PdNb<sub>2</sub>S<sub>2</sub>Se<sub>4</sub> (C2/m)
functional: PET-OMat-S (machine-learned potential)
remark: doubtful: it includes the strain energy of another functional's geometry
E<sub>f</sub>: -0.73 eV atom⁻¹

Co<sub>2</sub>Ir<sub>3</sub>Al<sub>5</sub> (C2/m)
functional: r2SCAN
E<sub>f</sub>: -0.84 eV atom⁻¹

MgZn<sub>2</sub>Cd<sub>3</sub>S<sub>2</sub>Se<sub>4</sub> (Cm)
functional: PET-OMAD-S (machine-learned potential)
E<sub>f</sub>: -0.75 eV atom⁻¹

Sr<sub>2</sub>Li<sub>2</sub>CuAgO<sub>4</sub> (C2)
functional: PBEsol+D3(BJ)
remark: doubtful: it includes the strain energy of another functional's geometry
E<sub>f</sub>: -1.74 eV atom⁻¹

MoRh8 (I4/mmm)
functional: HSE06
remark: doubtful: it includes the strain energy of another functional's geometry
E<sub>f</sub>: -0.18 eV atom⁻¹

Ba3InO (Pm-3m)
functional: PBEsol
E<sub>f</sub>: -1.28 eV atom⁻¹

V<sub>3</sub>Ru<sub>2</sub>Ga<sub>2</sub> (R-3m)
functional: LDA
remark: doubtful: it includes the strain energy of another functional's geometry
E<sub>f</sub>: -0.33 eV atom⁻¹

corundum-type Mg<sub>4</sub>Ta<sub>2</sub>O<sub>9</sub>
functional: r2SCAN
E<sub>f</sub>: -3.14 eV atom⁻¹

RuRh3 (P63/mmc)
functional: LDA
remark: doubtful: it includes the strain energy of another functional's geometry
E<sub>f</sub>: 0.05 eV atom⁻¹

Cs<sub>4</sub>Sn<sub>2</sub>Br<sub>3</sub>ClI<sub>4</sub> (C2/m)
functional: HSE06
E<sub>f</sub>: -1.44 eV atom⁻¹

NbSn<sub>2</sub>Se<sub>5</sub>S (Cm)
functional: HSE06+D3(BJ)
E<sub>f</sub>: -0.57 eV atom⁻¹

Co<sub>3</sub>Si<sub>2</sub>Ge<sub>2</sub> (Cm)
functional: SevenNet-0 (machine-learned potential)
E<sub>f</sub>: -0.36 eV atom⁻¹

Pt<sub>3</sub>Au<sub>2</sub>Cu<sub>4</sub> (C2/m)
functional: BEEF-vdW
remark: doubtful: it includes the strain energy of another functional's geometry
E<sub>f</sub>: -0.06 eV atom⁻¹

Cs4TeSe5 (Cm)
functional: WC
remark: doubtful: it includes the strain energy of another functional's geometry
E<sub>f</sub>: -0.84 eV atom⁻¹

Fe<sub>6</sub>SiSnGe (P-6)
functional: PBEsol
E<sub>f</sub>: -0.11 eV atom⁻¹

Hf<sub>2</sub>Nb<sub>2</sub>CoNiGe<sub>4</sub> (Cm)
functional: r2SCAN
E<sub>f</sub>: -0.57 eV atom⁻¹

MgCu2GeTe4 (I-42m)
functional: vdW-DF3-opt2
remark: doubtful: it includes the strain energy of another functional's geometry
E<sub>f</sub>: -0.22 eV atom⁻¹

Na<sub>6</sub>AsPS<sub>8</sub> (Pm)
functional: PBEsol
E<sub>f</sub>: -0.79 eV atom⁻¹

bismuth antimonate (I4<sub>1</sub>/a)
functional: optB88-vdW
remark: doubtful: it includes the strain energy of another functional's geometry
E<sub>f</sub>: -1.50 eV atom⁻¹

Sc<sub>2</sub>Ag<sub>2</sub>C (R-3m)
functional: r2SCAN+rVV10
E<sub>f</sub>: -0.38 eV atom⁻¹

CsLi<sub>2</sub>BiBr<sub>6</sub> (R-3)
functional: PBEsol
E<sub>f</sub>: -1.43 eV atom⁻¹

Zr<sub>10</sub>ZnCdPb<sub>6</sub> (P-31m)
functional: PET-MAD-S 1.6 (machine-learned potential)
E<sub>f</sub>: -0.41 eV atom⁻¹

HfNbMn<sub>2</sub> (Fm-3m)
functional: LDA
remark: doubtful: it includes the strain energy of another functional's geometry
E<sub>f</sub>: -0.15 eV atom⁻¹

YLu<sub>2</sub>Sc<sub>3</sub>Pd<sub>6</sub> (Immm)
functional: optB88-vdW
remark: doubtful: it includes the strain energy of another functional's geometry
E<sub>f</sub>: -0.92 eV atom⁻¹

Ba3Lu4O9 (R32)
functional: PBEsol
E<sub>f</sub>: -3.29 eV atom⁻¹

Ta<sub>3</sub>Mo (C2/m)
functional: PBEsol
E<sub>f</sub>: -0.09 eV atom⁻¹

HfTa<sub>2</sub>Nb<sub>2</sub>C<sub>5</sub> (C2/m)
functional: MACE-MPA-0 (machine-learned potential)
E<sub>f</sub>: -0.70 eV atom⁻¹

CrPt<sub>5</sub> (P4/mmm)
functional: PET-OMat-S (machine-learned potential)
E<sub>f</sub>: -0.13 eV atom⁻¹

Cd<sub>3</sub>O<sub>2</sub>Cl<sub>2</sub> (P2<sub>1</sub>/c)
functional: HSE06
E<sub>f</sub>: -1.14 eV atom⁻¹

AgCuNiSn (P2<sub>1</sub>/m)
functional: MACE-MPA-0 (machine-learned potential)
E<sub>f</sub>: -0.01 eV atom⁻¹

BiSb<sub>7</sub>S<sub>12</sub> (Pm)
functional: PBEsol+D3(BJ)
remark: doubtful: it includes the strain energy of another functional's geometry
E<sub>f</sub>: -0.44 eV atom⁻¹

IrRh<sub>5</sub>Sn<sub>8</sub> (P-1)
functional: HSE06
E<sub>f</sub>: -0.52 eV atom⁻¹